Calculated properties

ωB97M-V/SMD//B3LYP-D4 with 12 explicit outer waters gives C<sub>6</sub>H<sub>9</sub>N<sub>3</sub>O<sub>2</sub> dissolved in water (singlet, protonated at amine N and ring N; ligand, in any protonation state: L-histidinate) a mean total intrinsic atomic orbital (IAO) charge of the outer-shell waters of -0.19 e. ωB97M-V/SMD//B3LYP-D4 with 12 explicit outer waters gives C<sub>3</sub>H<sub>7</sub>NO<sub>2</sub>S dissolved in water (singlet, protonated at amine N and thiol S; ligand, in any protonation state: L-cysteinate) a mean total intrinsic atomic orbital (IAO) charge of the outer-shell waters of -0.15 e. ωB97M-V/SMD//B3LYP-D4 with 12 explicit outer waters predicts that [Sn(OH)<sub>2</sub>(H<sub>2</sub>O)<sub>4</sub>]²⁺(aq) (six-coordinate octahedral, total spin 0) has a mean total intrinsic atomic orbital (IAO) charge of the outer-shell waters of 0.67 e. ωB97M-V/SMD//B3LYP-D4 with 12 explicit outer waters predicts that the water-solvated cation C<sub>10</sub>H<sub>9</sub>N<sub>2</sub>⁺ (singlet, protonated at ring N; ligand, in any protonation state: 2,2′-bipyridine) (remark: a structure keeps a stray imaginary mode) has a mean total intrinsic atomic orbital (IAO) charge of the outer-shell waters of 0.01 e. ωB97M-V/SMD//B3LYP-D4 with 12 explicit outer waters gives aqueous [MoO(OH)3(H2O)] (trigonal bipyramidal, doublet) a mean total intrinsic atomic orbital (IAO) charge of the outer-shell waters of 0.03 e. ωB97M-V/SMD//B3LYP-D4 with 12 explicit outer waters predicts that the water-solvated cation CH<sub>4</sub>N<sub>5</sub>⁺ (singlet, protonated at ring N ×2; ligand, in any protonation state: 5-aminotetrazolate) (remark: a structure keeps a stray imaginary mode) has a mean total intrinsic atomic orbital (IAO) charge of the outer-shell waters of 0.27 e. ωB97M-V/SMD//B3LYP-D4 with 12 explicit outer waters gives C<sub>5</sub>H<sub>5</sub>N dissolved in water (singlet; ligand, in any protonation state: pyridine) a mean total intrinsic atomic orbital (IAO) charge of the outer-shell waters of -0.12 e. ωB97M-V/SMD//B3LYP-D4 with 12 explicit outer waters gives C<sub>5</sub>H<sub>8</sub>O<sub>2</sub> dissolved in water (singlet, protonated at C; ligand, in any protonation state: acetylacetonate) a mean total intrinsic atomic orbital (IAO) charge of the outer-shell waters of -0.18 e. ωB97M-V/SMD//B3LYP-D4 with 12 explicit outer waters gives [Ir(OH)<sub>3</sub>(H<sub>2</sub>O)<sub>3</sub>](aq) (six-coordinate octahedral, total spin 0) a mean total intrinsic atomic orbital (IAO) charge of the outer-shell waters of -0.13 e. ωB97M-V/SMD//B3LYP-D4 with 12 explicit outer waters predicts that [Au(OH)<sub>3</sub>(H<sub>2</sub>O)](aq) (four-coordinate square planar, total spin 0) has a mean total intrinsic atomic orbital (IAO) charge of the outer-shell waters of -0.02 e. ωB97M-V/SMD//B3LYP-D4 with 12 explicit outer waters predicts that aqueous [Au(H2O)2]⁺ (linear, singlet) has a mean total intrinsic atomic orbital (IAO) charge of the outer-shell waters of 0.40 e. ωB97M-V/SMD//B3LYP-D4 with 12 explicit outer waters predicts that aqueous-phase [V(OH)<sub>2</sub>(H<sub>2</sub>O)<sub>4</sub>]+ (geometry: octahedral, multiplicity: 3) has a mean total intrinsic atomic orbital (IAO) charge of the outer-shell waters of 0.31 e.